Computed values

HSE run on NbW (P4/nmm), neutral Nb-on-W antisite, 32-atom cell, W-rich (remark: doubtful: it includes the strain energy of another functional's geometry) finished: formation energy = 0.20 eV
DFT-LDA run on Ga7Al3(110) surface (C2/m), 15.3 Å thick film finished: work function = 4.41 eV
SOGGA run on CsHF (C2/m), substitutional barium impurity at the cesium site (BaCs), sublattice concentration 1/8 finished: substitution energy = -0.51 eV
GGA-PBEsol run on WRu2Zn(110) surface (P4/mmm), 6.5 Å thick film finished: density of states within about 0.2 eV of the Fermi level = 0.942 states/eV per atom
HSE run on Ba2AgSbO6 (I4/m), neutral oxygen-site vacancy (VO) (5-fold site), vs. pure elements, 50 atoms/cell finished: formation energy = 1.33 eV
r²SCAN run on KFeMo2O8 (P-3), neutral iron-on-molybdenum antisite (FeMo), vs. pure elements, 36 atoms/cell (remark: doubtful: two programs disagree under PBEsol) finished: formation energy = 5.56 eV
GGA-PBEsol run on YZrZn2 (P4/mmm) finished: elastic constant C13 = 74.69 GPa, elastic constant C33 = 117.4 GPa, elastic constant C44 = 56.72 GPa, Poisson's ratio (Hill average) = 0.315, longitudinal speed of sound in a polycrystal = 4.580 km/s, transverse speed of sound in a polycrystal = 2.382 km/s
r2SCAN+D3(BJ) run on 1T'-TaTe2 (C2/m) finished: formation energy = -0.42 eV/atom
SevenNet-l3i5 (machine-learned potential) run on Sc1 Te1 (P63/mmc), scandium-site sodium, on 1 of 16 sublattice sites finished: substitution energy = -0.35 eV
WC run on V3Mo(110) surface (Fm-3m), 4.2 Å thick film finished: work function = 4.25 eV
TM run on Ba2YAg3Bi4 (P-4m2), neutral yttrium-on-barium antisite (YBa), supercell of 30 atoms finished: density of states within about 0.4 eV of the Fermi level = 0.433 states/eV per atom
GGA-PBEsol run on Zn3HgSSeTe2 (Fmm2) finished: volume = 25.7 Å³/atom
AM05 run on Li2MnF5 (C2/c), neutral interstitial lithium (Li_i), supercell of 32 atoms (remark: doubtful) finished: computed widest gap near the Fermi level = 0.734 eV
r²SCAN run on Zn3CoF8 (C2/m) finished: largest spin moment on one atom = 2.765 μB
rVV10 run on CdSn7O8 (Pmm2) finished: density of states within about 0.4 eV of the Fermi level = 0.107 states/eV per atom, shear modulus (Hill average) = 13.85 GPa, Young's modulus (Hill average) = 36.34 GPa, Poisson's ratio (Hill average) = 0.312
r²SCAN run on In3Se4 (P-43m) finished: density of states within about 0.4 eV of the Fermi level = 0.342 states/eV per atom